Calculated properties

Task: estimate the optB88-vdW//rev-vdW-DF2 result for HCOO on (CH3)3CN-precovered Mo(110) (2.9 (CH3)3CN/nm²) (surface cell area 1.75 nm²) (remark: the same calculation in rev-vdW-DF2 missed its lab check on clean surfaces; the clean surface's cell may differ in width).
Answer: weakening of adsorption relative to the clean surface (positive if weaker) 0.14 eV

Task: estimate the optB88-vdW//rev-vdW-DF2 result for atomic H adsorbed on Rh(211) precovered with 1.7 hfac per nm² (1.78 nm² cell, hfac: hexafluoroacetylacetonate) (remark: the same calculation in rev-vdW-DF2 missed its lab check on clean surfaces; the layer has a lower arrangement that the search missed; the search may have missed a lower arrangement of the layer; the clean surface's cell may differ in width).
Answer: weakening of adsorption relative to the clean surface (positive if weaker) 0.02 eV

Task: estimate the RPBE//rev-vdW-DF2 result for the SiH3CH3 adsorbate on a C54-type TiSi2(111) slab with Si termination and 4.4 preadsorbed CH3CH(CH3)O per nm² (surface cell area 1.36 nm²) (remark: the same calculation in rev-vdW-DF2 missed its lab check on clean surfaces; the surface itself rearranges; the layer rearranges into a lower form than its reference; an adsorbed state may be short-lived; the search may have missed a lower arrangement of the layer; it binds differently on the clean surface).
Answer: weakening of adsorption relative to the clean surface (positive if weaker) -0.08 eV

Q: What does optB88-vdW//rev-vdW-DF2 give for CH3CH2I(ads) on Ru(0001) at a preadsorbed 1,5-COD coverage of 1.3 nm⁻² (1.59 nm² cell, cod: 1,5-cyclooctadiene) (remark: the same calculation in rev-vdW-DF2 missed its lab check on clean surfaces; the clean surface's cell may differ in width)?
A: The weakening of adsorption relative to the clean surface (positive if weaker) is 0.16 eV.

Q: What does rev-vdW-DF2 give for Cu(P(CH3)3) adsorbed on Al-terminated θ-CuAl2(001) precovered with 10.9 Al per nm² (surface cell area 1.83 nm²) (remark: this method missed its lab check on clean surfaces; the clean surface's cell may differ in width)?
A: The weakening of adsorption relative to the clean surface (positive if weaker) is -0.47 eV.

Task: estimate the rev-vdW-DF2 result for CHOH on acac-precovered Ir(111) (3.1 acac/nm²) (1.61 nm² cell, acac: acetylacetonate) (remark: this method missed its lab check on clean surfaces; the layer rearranges into a lower form than its reference; the layer has a lower arrangement that the search missed; the search may have missed a lower arrangement of the layer; the clean surface's cell may differ in width).
Answer: weakening of adsorption relative to the clean surface (positive if weaker) 0.97 eV

Task: estimate the rev-vdW-DF2 result for SiH3SiH2 adsorbed on Cl-precovered (8.9 nm⁻²) Si-terminated Mo3Si(110) (surface cell area 1.35 nm²) (remark: this method missed its lab check on clean surfaces; the layer rearranges into a higher form than its reference, and a lower one may exist; an adsorbate has partly split).
Answer: weakening of adsorption relative to the clean surface (positive if weaker) 2.57 eV

Q: What does r2SCAN+rVV10//rev-vdW-DF2 give for SiH2Cl on Co/Si-terminated CoSi(100) with 1.3 iPr-amd nm⁻² preadsorbed (1.56 nm² cell, iPr-amd: N,N'-diisopropylacetamidinate) (remark: the same calculation in rev-vdW-DF2 missed its lab check on clean surfaces; the slab's lower magnetic state isn't used; the clean surface's cell may differ in width)?
A: The weakening of adsorption relative to the clean surface (positive if weaker) is -0.20 eV.

Task: estimate the r2SCAN+rVV10//rev-vdW-DF2 result for Ni(iPr-amd)2 adsorbed on Ni/Si-terminated NiSi(111) precovered with 7.8 Ni per nm² (1.54 nm² cell, iPr-amd: N,N'-diisopropylacetamidinate) (remark: the same calculation in rev-vdW-DF2 missed its lab check on clean surfaces; the surface itself rearranges; close to its periodic image, so may depend on the cell's size; it binds differently on the clean surface).
Answer: weakening of adsorption relative to the clean surface (positive if weaker) -0.67 eV

Task: estimate the RPBE//rev-vdW-DF2 result for PF3 adsorbate on RhSi(011) in the MnP structure type (axis setting b < a < c), Si-terminated and precovered with 15.2 Si atoms per nm² (surface cell area 1.58 nm²) (remark: the same calculation in rev-vdW-DF2 missed its lab check on clean surfaces; it binds differently on the clean surface).
Answer: weakening of adsorption relative to the clean surface (positive if weaker) 0.76 eV

Task: estimate the r2SCAN+rVV10//rev-vdW-DF2 result for AlI3 on Al/Sc-terminated Al3Sc(111) in the presence of preadsorbed N(CH3)2 (4.3 × 10¹⁴ cm⁻²) (surface cell area 1.16 nm²) (remark: the same calculation in rev-vdW-DF2 missed its lab check on clean surfaces; an adsorbed state may be short-lived; it binds differently on the clean surface).
Answer: weakening of adsorption relative to the clean surface (positive if weaker) 1.78 eV

Q: What does rev-vdW-DF2 give for Ti(CH3)Cl3(ads) on Al3Ti(110) with Al termination and a precoverage of 17.1 Al/nm² (surface cell area 1.4 nm²) (remark: this method missed its lab check on clean surfaces; the clean surface was searched harder than the layer; it binds differently on the clean surface)?
A: The weakening of adsorption relative to the clean surface (positive if weaker) is 1.77 eV.

Q: What does r2SCAN+rVV10//rev-vdW-DF2 give for SiHCl3 adsorbed on the CH3-precovered Si-terminated TaSi2(10-12) surface (7.9 CH3/nm²) (surface cell area 1.53 nm²) (remark: the same calculation in rev-vdW-DF2 missed its lab check on clean surfaces; the surface itself rearranges; an adsorbed state may be short-lived; the layer has a lower arrangement that the search missed)?
A: The weakening of adsorption relative to the clean surface (positive if weaker) is 0.01 eV.

Task: estimate the RPBE//rev-vdW-DF2 result for Ru(EtCp)2 adsorbed on Al-terminated RuAl(100) precovered with 13.6 H per nm² (1.61 nm² cell) (remark: the same calculation in rev-vdW-DF2 missed its lab check on clean surfaces; it binds differently on the clean surface).
Answer: weakening of adsorption relative to the clean surface (positive if weaker) -0.27 eV

Task: estimate the r2SCAN+rVV10//rev-vdW-DF2 result for SiCl4 adsorbed on Si-terminated tetragonal MoSi2(112) precovered with 3.6 (Cp) per nm² (surface cell area 1.65 nm²) (remark: the same calculation in rev-vdW-DF2 missed its lab check on clean surfaces; the search may have missed a lower arrangement of the layer; the clean surface's cell may differ in width).
Answer: weakening of adsorption relative to the clean surface (positive if weaker) 0.03 eV

Task: estimate the rev-vdW-DF2 result for SiH3N(CH3)2 adsorbed on the N(CH3)2-precovered Si-terminated NiSi2(111) surface (3.5 N(CH3)2/nm²) (surface cell area 1.15 nm²) (remark: this method missed its lab check on clean surfaces; it binds differently on the clean surface).
Answer: weakening of adsorption relative to the clean surface (positive if weaker) 0.46 eV

Task: estimate the optB88-vdW//rev-vdW-DF2 result for Si3H8 adsorbed on the N(CH3)2-precovered Si-terminated NbSi2(10-12) surface (3.9 N(CH3)2/nm²) (surface cell area 1.53 nm²) (remark: the same calculation in rev-vdW-DF2 missed its lab check on clean surfaces; an adsorbed state may be short-lived; it may split as it lands; it binds differently on the clean surface).
Answer: weakening of adsorption relative to the clean surface (positive if weaker) 0.52 eV

Q: What does RPBE//rev-vdW-DF2 give for AlH3(N(CH3)3) adsorbed on Al/Ni-terminated NiAl(110) precovered with 3.0 Me-amd per nm² (1.64 nm² cell, Me-amd: N,N'-dimethylacetamidinate) (remark: the same calculation in rev-vdW-DF2 missed its lab check on clean surfaces; the clean surface's cell may differ in width; it binds differently on the clean surface)?
A: The weakening of adsorption relative to the clean surface (positive if weaker) is 1.19 eV.